Relaxed structures from a DFT study of InMe3 adsorbed on bare ZrN(100)

They can include metastable forms and reference structures, such as a clean host or a free molecule. Learned potentials proposed many of the starting structures, and made any amorphous part.

A slab (C3H9InN52Zr52), relaxed in rev-vdW-DF2 with the first 52 atoms held:
117
Lattice="11.6754 0 0 0 11.6754 0 0 0 28.014" pbc="T T F"
N 0 0 5.003
Zr 2.245 0.449 5.003
N 4.49 0.898 5.003
Zr 6.735 1.348 5.003
N 8.982 1.796 5.003
Zr 11.227 2.245 5.003
N 1.796 2.694 5.003
Zr 4.042 3.144 5.003
N 6.287 3.593 5.003
Zr 8.532 4.042 5.003
N 10.777 4.49 5.003
Zr 1.348 4.939 5.003
N 3.593 5.389 5.003
Zr 5.838 5.838 5.003
N 8.083 6.287 5.003
Zr 10.328 6.735 5.003
N 0.898 7.185 5.003
Zr 3.144 7.634 5.003
N 5.389 8.083 5.003
Zr 7.634 8.532 5.003
N 9.879 8.982 5.003
Zr 0.449 9.43 5.003
N 2.694 9.879 5.003
Zr 4.939 10.328 5.003
N 7.185 10.777 5.003
Zr 9.43 11.227 5.003
Zr 0 0 7.293
N 2.245 0.449 7.293
Zr 4.49 0.898 7.293
N 6.735 1.348 7.293
Zr 8.982 1.796 7.293
N 11.227 2.245 7.293
Zr 1.796 2.694 7.293
N 4.042 3.144 7.293
Zr 6.287 3.593 7.293
N 8.532 4.042 7.293
Zr 10.777 4.49 7.293
N 1.348 4.939 7.293
Zr 3.593 5.389 7.293
N 5.838 5.838 7.293
Zr 8.083 6.287 7.293
N 10.328 6.735 7.293
Zr 0.898 7.185 7.293
N 3.144 7.634 7.293
Zr 5.389 8.083 7.293
N 7.634 8.532 7.293
Zr 9.879 8.982 7.293
N 0.449 9.43 7.293
Zr 2.694 9.879 7.293
N 4.939 10.328 7.293
Zr 7.185 10.777 7.293
N 9.43 11.227 7.293
Zr 2.235 0.42 9.588
N 4.483 0.894 9.619
Zr 6.738 1.349 9.583
N 8.986 1.786 9.617
Zr 11.229 2.234 9.584
N 1.794 2.687 9.619
Zr 4.041 3.141 9.584
N 6.286 3.591 9.609
Zr 8.532 4.042 9.582
N 10.778 4.494 9.623
Zr 1.345 4.952 9.589
N 3.587 5.398 9.62
Zr 5.832 5.833 9.58
N 8.087 6.288 9.613
Zr 10.336 6.759 9.588
N 0.895 7.194 9.643
Zr 3.124 7.654 9.587
N 5.39 8.084 9.618
Zr 7.652 8.533 9.573
N 9.885 8.983 9.623
Zr 0.453 9.43 9.611
N 2.691 9.88 9.629
Zr 4.916 10.322 9.568
N 7.183 10.775 9.617
Zr 9.453 11.211 9.584
N 0.002 11.668 9.668
Zr 4.493 0.901 11.782
Zr 8.976 1.801 11.777
Zr 1.796 2.707 11.777
Zr 6.284 3.59 11.778
Zr 10.775 4.49 11.783
Zr 3.594 5.385 11.783
Zr 8.08 6.279 11.775
Zr 5.395 8.077 11.773
N 4.971 10.327 11.83
Zr 7.181 10.782 11.77
N 2.249 0.46 11.867
N 6.739 1.347 11.916
N 11.225 2.246 11.9
N 4.042 3.141 11.919
N 8.529 4.041 11.916
N 1.347 4.942 11.925
N 5.833 5.832 11.911
N 10.312 6.725 11.879
Zr 0.903 7.169 11.864
N 3.158 7.633 11.884
N 7.61 8.521 11.86
Zr 9.821 8.966 11.929
N 0.449 9.453 11.862
N 9.421 11.233 11.87
Zr -0.001 11.673 11.91
Zr 2.757 9.887 11.998
H 10.715 0.124 14.243
H 0.853 0.401 14.233
H 8.509 9.655 14.22
In 0.356 9.069 14.325
C 3.29 10.191 14.299
H 4.036 11.016 14.329
C 9.381 8.98 14.36
C 0.03 11.399 14.54
H 8.975 7.97 14.555
H 3.829 9.299 14.676
H 2.55 10.451 15.073
H 9.795 9.317 15.329
H 0.032 11.461 15.639

A slab (C3H9InN52Zr52), relaxed in vdW-DF2 with the first 52 atoms held:
117
Lattice="11.9497 0 0 0 11.9497 0 0 0 28.672" pbc="T T F"
N 0 0 5.12
Zr 2.298 0.46 5.12
N 4.596 0.92 5.12
Zr 6.894 1.379 5.12
N 9.192 1.838 5.12
Zr 11.49 2.298 5.12
N 1.838 2.758 5.12
Zr 4.137 3.217 5.12
N 6.435 3.677 5.12
Zr 8.733 4.137 5.12
N 11.03 4.596 5.12
Zr 1.379 5.056 5.12
N 3.677 5.515 5.12
Zr 5.975 5.975 5.12
N 8.273 6.435 5.12
Zr 10.571 6.894 5.12
N 0.92 7.353 5.12
Zr 3.217 7.813 5.12
N 5.515 8.273 5.12
Zr 7.813 8.733 5.12
N 10.111 9.192 5.12
Zr 0.46 9.651 5.12
N 2.758 10.111 5.12
Zr 5.056 10.571 5.12
N 7.353 11.03 5.12
Zr 9.651 11.49 5.12
Zr 0 0 7.464
N 2.298 0.46 7.464
Zr 4.596 0.92 7.464
N 6.894 1.379 7.464
Zr 9.192 1.838 7.464
N 11.49 2.298 7.464
Zr 1.838 2.758 7.464
N 4.137 3.217 7.464
Zr 6.435 3.677 7.464
N 8.733 4.137 7.464
Zr 11.03 4.596 7.464
N 1.379 5.056 7.464
Zr 3.677 5.515 7.464
N 5.975 5.975 7.464
Zr 8.273 6.435 7.464
N 10.571 6.894 7.464
Zr 0.92 7.353 7.464
N 3.217 7.813 7.464
Zr 5.515 8.273 7.464
N 7.813 8.733 7.464
Zr 10.111 9.192 7.464
N 0.46 9.651 7.464
Zr 2.758 10.111 7.464
N 5.056 10.571 7.464
Zr 7.353 11.03 7.464
N 9.651 11.49 7.464
Zr 2.268 0.411 9.821
Zr 6.9 1.378 9.816
Zr 11.497 2.264 9.804
Zr 4.137 3.211 9.813
N 6.434 3.674 9.845
Zr 8.732 4.141 9.81
Zr 1.377 5.069 9.816
Zr 5.967 5.971 9.81
Zr 10.583 6.939 9.822
Zr 3.187 7.844 9.82
Zr 7.85 8.739 9.808
Zr 5.019 10.562 9.809
Zr 9.703 11.46 9.818
N 4.582 0.908 9.866
N 9.201 1.822 9.864
N 1.836 2.743 9.863
N 11.032 4.598 9.875
N 3.671 5.528 9.862
N 8.279 6.442 9.853
N 0.915 7.37 9.883
N 5.521 8.277 9.865
N 10.123 9.196 9.866
Zr 0.458 9.665 9.86
N 2.748 10.109 9.865
N 7.358 11.027 9.877
N 0.001 11.948 9.854
N 2.293 0.452 12.14
Zr 4.606 0.922 12.066
Zr 9.179 1.85 12.064
N 11.486 2.308 12.121
Zr 1.841 2.779 12.063
Zr 6.432 3.672 12.067
Zr 11.028 4.592 12.072
Zr 3.682 5.505 12.075
Zr 8.274 6.429 12.062
Zr 5.51 8.269 12.061
N 7.809 8.729 12.135
N 5.061 10.569 12.137
Zr 7.354 11.034 12.064
N 9.657 11.483 12.143
N 6.897 1.375 12.192
N 4.136 3.209 12.189
N 8.733 4.138 12.186
N 1.381 5.036 12.185
N 5.976 5.975 12.179
N 10.555 6.891 12.153
Zr 0.931 7.302 12.154
N 3.235 7.815 12.156
N 0.451 9.698 12.169
Zr 11.945 0.023 12.388
Zr 10.105 9.18 12.378
Zr 2.769 10.101 12.379
C 11.881 0.342 14.703
C 9.849 9.124 14.724
C 3.026 10.155 14.724
H 10.907 0.734 15.031
H 0.69 1.068 15.032
H 8.964 9.702 15.033
H 3.623 11.027 15.03
H 9.692 8.105 15.109
H 3.561 9.274 15.113
H 10.682 9.57 15.288
H 2.085 10.251 15.287
H 0.108 11.374 15.276
In 0.831 7.809 15.461
